{"formula": "thermal ALD of CuAl2 on Al-terminated θ-CuAl2(001) from Cu(dmap)2, then AlH(CH3)2", "case": "doses: 10 Pa for 2 s then 100 Pa for 10 s, with 5 s purges, dmap: 1-dimethylamino-2-propoxide", "xc": "a mean-field microkinetic model on optB88-vdW//rev-vdW-DF2 (worse than guessing on published processes)", "remark": "this model missed its lab check; the precursor already loosens a ligand as it lands; the model has no sink for the precursor's carbon, so any that stays limits growth; saturation is unsure, as dense layers rebuild the surface; the cycles deposit an excess of the co-reactant's metal, with solid Al2O3 favoured; the co-reactant alone keeps depositing its own metal", "net Cu GPC at 400 °C [atoms/nm²]": 0.038}
{"formula": "α-cristobalite SiO2(101) with a single-silanol density of 4.9 nm⁻²", "case": "gain peak (mostly the antisymmetric deformation of CH3 bonded to Si) in the infrared difference spectrum (after less before, reacting groups only, field normal to the surface, 20 cm-1 line width) of the step O-H* + SiMe3(OEt) → O-SiMe2(OEt)* + CH4, cell area 1.6 nm²", "xc": "r2SCAN+rVV10", "remark": "not checked against measurements; the product may have lower forms", "integrated absorption intensity A gained per cell, as for one IR line of equal height [km/mol]": 6.1}
{"formula": "parallel bilayer of MgCl2 on GaS midway between AbbA BcA and AbbA CaB stacking", "case": "stacking order: bottom → top, anions: uppercase, in-plane lattices: strained to match", "xc": "HSE06-D3(BJ) on r2SCAN+rVV10 geometries", "remark": "not checked against measurements", "electrostatic potential jump from the vacuum below to the vacuum above [mV]": 72.5}
{"formula": "α-Al2O3", "sg": "R-3c", "case": "C on Al's site next to Zn on Al's site, charge -1, spin 1/2, about C1 symmetry, nucleus: O with 1 C at 1.39 Å and 3 Al at 1.95 to 2.22 Å, 1.39 Å from the atom with the most spin", "xc": "hybrid DFT (HSE06)", "principal component of A(¹⁷O) with the smallest absolute value [MHz]": 0.08, "principal component of A(¹⁷O) with the second-largest magnitude [MHz]": -2.80, "largest-magnitude principal value of the ¹⁷O hyperfine tensor [MHz]": -44.4, "core-polarisation term of the isotropic ¹⁷O HFCC [MHz]": 8.75}
{"formula": "bare MgO(100)", "case": "reaction Mg(SCH3)2* + 2 H* (on O) → Mg vacancy holding 2 H + Mg(SCH3)2(g) at a top Mg atom (originally bonded to 5 O), 1.41 nm² cell", "xc": "r2SCAN+rVV10", "remark": "not checked against measurements; a state may be metastable", "E_des of the etch product [eV]": 3.65}
{"formula": "zirconium-doped α-Ga2O3 (R-3c), 6.25% Ga-site substitution, 2.6×10²¹ cm⁻³", "case": "neutral dopants arranged periodically, cell fixed to the undoped r2SCAN cell", "xc": "DFT (r2SCAN)", "remark": "the same calculation in HSE06 missed its lab check", "spin-orbit correction to the optical effective mass m*_opt in a rigid-band model of the pristine host at equal electron density [%]": 0.0}
{"formula": "amorphous In-Zn oxide (In:Zn = 5:1)", "case": "O atom (bonded to 2 In and 1 Zn; 3.77 Å from the defect) at interstitial H (charge +1; as a hydroxyl; nearest metals Zn at 2.3 Å, In at 2.4 Å, In at 2.4 Å, In at 2.6 Å and In at 3.7 Å)", "xc": "LAK on r2SCAN geometries", "remark": "such values missed their lab check; a learned potential made the glass; the sign means little, as η is near 1", "¹⁷O NMR quadrupolar coupling parameter C_Q [MHz]": -3.58}
{"formula": "C-site P complexed with H in the vicinity of the interface between SiO2 and basal-plane 4H-SiC", "case": "distance from interface 1 3.8 Å, within 4H-SiC, (0001) Si-face in contact with SiO2", "xc": "DFT (r2SCAN)", "remark": "one site in one model; the passivant doesn't stay bonded at the defect; not checked against measurements", "energy to release H into an interstitial site 7.0 Å into 4H-SiC, Fermi level at the 4H-SiC valence-band maximum [eV]": -0.23, "binding energy (positive if bound) relative to interstitial H 7.0 Å into the 4H-SiC, Fermi level at mid-gap of 4H-SiC [eV]": 0.43, "binding energy of H (positive for bound) referenced to the H interstitial 7.0 Å deep in 4H-SiC, E_F at the conduction-band minimum of 4H-SiC [eV]": 0.61}
{"formula": "β-Si3N4(0001) bearing 6.0 NH2 groups and 6.0 NH groups per nm²", "case": "reaction N-Zr(NEtMe)3* + NH3 → N-Zr(NH2)(NEtMe)2* + HNEtMe (co-reactant's ligand exchange; following N-H* + Zr(NEtMe)4 → N-Zr(NEtMe)3* + HNEtMe; the grafted Zr is bonded to one NH and one NH2 of the surface), 1.50 nm² surface cell", "xc": "r2SCAN+rVV10", "r(Zr-N), bond formed, in the product geometry [Å]": 2.07}
{"formula": "AlH(CH3)2/Al3Sc(111) adsorption system (Al/Sc-terminated, 8.6 CH3/nm² preadsorbed)", "case": "surface cell area 1.16 nm²", "xc": "rev-vdW-DF2", "maximum Al–C bond distance in the adsorbate [Å]": 1.98, "Al-H bond length of the adsorbed species [Å]": 1.62}
{"formula": "the aqueous cleavage of the Si-Si bond of SiF2-Si on an edge of a ten-atom cage cut from silicon and capped with H, as on a (100) face (a cluster model of silicon) by HF2⁻ with NH4⁺", "case": "3 further explicit waters, etchant at 1 mol/L, its parts already together, associative path", "xc": "PBE0-D3(BJ)/SMD//B3LYP-D4", "remark": "this method missed its lab check", "free energy of activation ΔG_act (25 °C, max. rise from reactants or any prior minimum) [kJ/mol]": 59.3, "log10 k (Eyring, per bond, k in s⁻¹, 25 °C, 1 M preassociated etchant)": 2.4}
{"formula": "the aqueous cleavage of the Si-Si bond of SiF3-SiH2SiH3 (a cluster model of silicon) by OH⁻", "case": "3 further explicit waters, etchant at 1 mol/L, associative path", "xc": "ωB97M-V/SMD//B3LYP-D4", "remark": "this method missed its lab check", "electronic energy of the fourth TS, with 2 H atoms transferred, relative to separated reactants [kJ/mol]": -80.1, "relative electronic energy of the product complex (separated reactants set to zero) [kJ/mol]": -250.8}